First-principles data

optB88-vdW//rev-vdW-DF2 run on reaction Mo((CH3)3CN)2(N(CH3)2)2(g) + 2 SiH4(g) → MoSi2(s) + (CH3)3CNH2(g) + CH3C(CH2)CH3(g) + 2 CH3NCH2(g) + 3 H2(g) + NH3(g) (remark: this method missed its lab check, putting depositions too far uphill) finished: electronic reaction energy = 0.47 eV, reaction free energy with each gas at 1 bar (200 °C) = -2.94 eV, reaction free energy with each gas at 1 bar (300 °C) = -3.62 eV, reaction free energy with each gas at 1 bar (400 °C) = -4.30 eV
harmonic transition-state theory on RPBE//rev-vdW-DF2 run on decomposition of P2* to 2 P* on Al-terminated Al₃Ta(110) (remark: the barrier may be too low, as DFT didn't follow the whole path) finished: log10 of the forward rate constant in s⁻¹ (200 °C) = 0.3, log10 of the forward rate constant in s⁻¹ (300 °C) = 2.5, log10 of the forward rate constant in s⁻¹ (400 °C) = 4.1, log10 of the backward rate constant in s⁻¹ (300 °C, per site at unit coverages) = 4.3